* Hf4N5 [I4/m, No. 87]: DFT (PBE) atomic volume 12.7 A^3/atom
* calcium orthosilicate [Pna21, No. 33]: r2SCAN, of the electrons alone, at long wavelengths n 1.727, birefringence Δn 0.012; vs experiment: Ca2SiO4 (larnite): refractive index 1.715 (at 589 nm, single tabulated value); Ca2SiO4 (β, P21/c): size of the birefringence 0.016
* cementite-type Pd3P: r2SCAN meta-GGA crystallographic density Dx 9.92 g/cm3, energy above the lowest-energy combination of other phases -52 meV/atom, cohesive energy per atom 4.43 eV per atom, Fermi-level density of states 0.32 per eV per atom; vs experiment: density 10.275 g/cm³ (x-ray)
* Ge2O3S [C2, No. 5]: r2SCAN, with polar phonons by Feynman's polaron phonon-renormalised electron mass (Fröhlich polaron) 0.600 mₑ
* CuReN2 [P63/mmc]: r2SCAN meta-GGA modulus of rigidity (G) 116 GPa, Young's modulus 306 GPa
* NaCdSb [F-43m]: r2SCAN meta-GGA crystallographic density Dx 5.30 g/cm3, energy above the lowest-energy combination of other phases 65 meV/atom, cohesive energy per atom 1.95 eV per atom, Fermi-level density of states 0.00 per eV per atom
* RbHg(CO3)F [P-6m2, No. 187]: r2SCAN meta-GGA total magnetic moment per atom 0.00 μB per atom
* Na4P2Se6 [Cmce]: r2SCAN+rVV10 calculated Kane energy EP of the lowest direct interband transition 0.62 eV
* CaLaO(BO3) [P-62c, No. 190]: PBE0 calculated smallest valence-to-conduction band separation at the same k-point 5.82 eV, crystallographic density Dx 4.47 g/cm3
* strontium dihydride(331) [Fm-3m, No. 225]: r2SCAN meta-GGA surface energy per unit area 0.48 J m-2
* YCdSi [I4/mmm, No. 139]: r2SCAN meta-GGA intrinsic resistivity at 300 K 17.1 μΩ cm
* Rb2Se3 [Cmc21, No. 36]: HSE06 hybrid DFT calculated energy band gap 1.57 eV
* CaBe3O4 [P-62c, No. 190]: r2SCAN meta-GGA ΔHf -2.96 eV per atom
* Ti4In2ON [P-3m1, No. 164]: DFT (PBEsol) ratio of the largest to the smallest principal resistivity 1.76, electron-phonon resistivity at room temperature along the direction of highest conductivity 58.10 μΩ cm, line resistivity at 8 nm linewidth and 300 K (square cross-section) 73.8 μΩ cm, electron mean free time in the Drude model at room temperature 7.9 fs, unscreened plasma energy ħω_p calculated with the PBEsol functional 3.02 eV, electron-phonon resistivity at 77 K in the Ziman approximation 7.32 μΩ cm
* CrSeCl [F-43m, No. 216]: HSE06 hybrid DFT calculated energy band gap 2.20 eV
* Sr3O(O2)2 [C2/m, No. 12]: r2SCAN meta-GGA ΔHf -2.29 eV per atom
* defect chalcopyrite zinc aluminum telluride: r2SCAN+rVV10 ΔHf -0.55 eV per atom
* WMoS4 [P-6m2, No. 187]: r2SCAN+D4 total magnetic moment per atom 0.00 μB per atom
* sodium hafnate [C2/m, No. 12]: r2SCAN meta-GGA high-frequency dielectric constant ε∞ 3.27
* CsAsS2O8 [P1, No. 1]: HSE06 hybrid DFT calculated smallest valence-to-conduction band separation at the same k-point 6.08 eV
* InAlTe3 [P61, No. 169]: HSE06 hybrid DFT calculated smallest valence-to-conduction band separation at the same k-point 1.84 eV, calculated SOC-corrected band gap 1.36 eV
* elpasolite K2NaScF6 [Fm-3m]: HSE06+D3 ΔHf -3.52 eV per atom
* K2CuBAs2 [Cmcm, No. 63]: r2SCAN meta-GGA ΔHf -0.23 eV per atom
* ZrSn2O6 [Pnnm, No. 58]: HSE06 hybrid DFT calculated energy band gap 3.61 eV
* BaRhH2 [P4/mmm, No. 123]: r2SCAN+rVV10 ΔHf -0.51 eV per atom
* Hf4In5Al [P4/m, No. 83]: r2SCAN, from the optical spectrum intraband plasma energy ħω_p 3.71 eV
* Ca2LaGeN [P4/mmm, No. 123]: r2SCAN meta-GGA crystallographic density Dx 4.40 g/cm3, energy above the lowest-energy combination of other phases -31 meV/atom, cohesive energy per atom 4.43 eV per atom, Fermi-level density of states 0.02 per eV per atom
* AgCu3Ga6O9 [P21/m, No. 11]: r2SCAN meta-GGA ΔHf -1.60 eV per atom
* HfTa3C4 [Pm-3m, No. 221]: r2SCAN meta-GGA ΔHf -0.80 eV per atom
* MoO3·2H2O [P21, No. 4]: r2SCAN+rVV10 ΔHf -1.47 eV per atom; vs experiment: H2MoO4(H2O) (yellow, P21/c): formation enthalpy -331.4 kcal/mol (298 K)
* NaLaSe2 [R-3m]: r2SCAN meta-GGA static dielectric constant κ 13.9
* infinite-layer SrFeO2: r2SCAN+rVV10 crystallographic density Dx 5.37 g/cm3, energy above the lowest-energy combination of other phases 72 meV/atom, cohesive energy per atom 5.43 eV per atom